At the DFT-r2SCAN level, the 11 O atoms (those within 4 Å of the defect) at an O vacancy holding one H (charge +1; as H on metal; the missing O was bonded to 2 In and 1 Ga; nearest metals Ga at 1.7 Å, In at 2.4 Å, In at 2.6 Å, In at 3.3 Å and In at 3.6 Å) in amorphous In-Ga-Zn oxide (In:Ga:Zn = 4:1:1) (remark: not checked against measurements; a learned potential made the glass; without the cell's charged background, about 0.2 eV higher per unit of positive charge) shows an average initial-state O 1s BE shift vs. the same atoms in the defect-free cell of 0.10 eV.

At the DD-r²SCAN level, S on O's site in HfZrO4 [Pc] (on the O site with 2 Hf + 1 Zr neighbours at a mean 2.11 Å, net spin 1 μB at charge +1 and 0 μB at charge 0) (remark: one charge is never the lowest (negative U); such values missed their lab check) shows an emission linewidth at 0 K for electron capture by the +1 charge state of 0.51 eV.

At the HSE06-D3(BJ)//r²SCAN+rVV10 with a ωB97M-V cluster correction level, the etch step (*Ge)2GeI2 + I(g) → (*Ge)GeI3 + *Ge• (I• breaking the Ge-Ge back bond; once the site has reacted with 1 HI) on Ge(100)-(2×1), with one H on each dimer atom (1.28 nm² cell) (remark: r2SCAN+rVV10 missed its lab check on barriers; a structure isn't fully relaxed; its electronic state is in doubt; semilocal DFT tends to lower or remove radicals' barriers; the saddle may be that of another motion; without the halogen atom's spin-orbit coupling) shows a TS energy relative to separated reactants of -0.46 eV.

At the DFT-r2SCAN level, an O atom (neighbours In at 2.09 Å (which has 5 O), Zn at 2.15 Å (4 O), Zn at 2.16 Å (5 O), In at 2.26 Å (6 O)) in amorphous In-Ga-Zn oxide (In:Ga:Zn = 5:1:6) (defect-free, quenched sample 5) (remark: not checked against measurements; a learned potential made the glass) shows an initial-state O 1s core-level shift (CLS) from the mean O binding energy in the defect-free film of 0.27 eV.

At the RPBE//r²SCAN+rVV10 level, the etch step (*O)3SiF + CF3(g) → (*O)2SiF(CF3) + *O• (CF3• breaking the Si-O back bond, from the Si side) on (101)-oriented SiO2 in the alpha-cristobalite phase with 4.9 surface F atoms per nm² (1.63 nm² surface cell) (remark: r2SCAN+rVV10 missed its lab check on barriers; a lower path may exist; semilocal DFT tends to lower or remove radicals' barriers) shows an activation barrier relative to the adsorbed reactants of 2.44 eV, a barrier height relative to the separated reactants of 2.62 eV, an energy barrier for the reverse reaction of 0.15 eV and an overall activation barrier ΔE‡ (largest uphill difference between any state and a subsequent one) of 2.62 eV.

According to DFT-r2SCAN, an N dangling bond (backed by three Ga) with added OH near the interface of Si3N4 on the polar faces of GaN (d = 1.0 Å into GaN, interface 2: N-polar GaN(000-1)/Si3N4) (remark: one site in one model; the site was built around H, so may be tight; a lower structure may be missing; a nearby site is lower; a lower state of another sort isn't counted; its depth differs with its charge; not checked against measurements) has a free-radical OH binding energy (positive for binding), total charge 0 unchanged of 1.99 eV, a binding energy (positive if bound) relative to a free OH radical, Fermi level at the VBM of GaN of 1.99 eV, a binding energy (positive if bound) relative to a free OH radical, Fermi level at mid-gap of GaN of 1.72 eV and a binding energy (positive if bound) relative to a free OH radical, Fermi level at the CBM of GaN of 0.54 eV.

According to B3LYP-D4/C-PCM, the second transition state in the aqueous cleavage of the Zn-O bond of Zn(OH)(H2O)2-OIn(OH)2(H2O) (a cluster model of an oxide of In, Ga, Zn or Sn, such as IGZO or ITO) by HF (3 further explicit waters, etchant at 1 mol/L, a path on which the metal first binds the new group; at this point: Zn-O forms and Zn-O breaks) has a Zn(central)–O(leaving) bond length of 2.556 Å, a magnitude of the unstable-mode frequency of 98 1/cm, an incipient Zn–O bond length of 2.105 Å and an attack angle relative to the bond to the leaving group of 66 deg.

At the PBEsol (partly with r²SCAN force constants) + T-matrix and Boltzmann transport level, N substituting for O in monoclinic hafnium dioxide [P21/c, no. 14] (threefold-coordinated O site, charge state +4, 1 unpaired electron, N relaxed off-site into an interstitial–vacancy-like geometry, free-carrier scattering excluded, 1×10²⁰ defects/cm³, averaged over directions) (remark: the same calculation in r2SCAN missed its lab check on dopants that give free carriers; the defect's scattering is probably a little low; leaves out scattering by the defect's spin or reorientation; the host's anharmonic force constants fit less well than usual) shows a lattice thermal conductivity κL at 200 K of 13.5 W/mK, a lattice thermal conductivity κL at 400 K of 7.52 W/mK and a lattice thermal conductivity κL at 600 K of 5.43 W/mK.

According to RPBE//rev-vdW-DF2, the reaction TaBr* → Ta* + Br* on Al-terminated Al3Ta(110) precovered with 9.3 C per nm² (1.4 nm² cell) (remark: the layer has a lower arrangement that the search missed; the surface itself rearranges; the search may have missed a lower arrangement of the layer; may include a further rebuilding of the surface) has an ETS(covered) − ETS(clean), both relative to the gas phase of -2.32 eV.

According to rev-vdW-DF2, Ta(NH)Cl4* dissociation into TaCl4* + NH* on the nitrogen-terminated (10-11) surface of ε-TaN (remark: the saddle has no imaginary mode on a rigid slab; the barrier may be too low, as DFT didn't follow the whole path) has a breaking Ta-N bond distance at the TS of 3.15 Å.

At the DFT-r2SCAN level, an SnS-type monolayer of Ge2SSe (Ge and S above, Ge and Se below) (relaxed from a polar start) (remark: not checked against measurements) shows a valence band maximum with respect to the top-surface vacuum level of -5.301 eV and a conduction-band minimum (CBM) measured from the upper-surface vacuum level of -3.348 eV.

At the HISS level, interstitial H near the Si(001)/HfSiO4 interface (4.1 Å into the amorphous HfSiO4 from interface 2, the lower (001) face of Si against HfSiO4, bonded to 1 O at charge +1, bonded to 1 Hf + 1 Si at charge -1) (remark: one site in one model; includes a wider rearrangement of the stack; the same calculation in HSE06 missed its lab check) shows a +1/-1 trap level above the silicon valence band edge of 1.40 eV.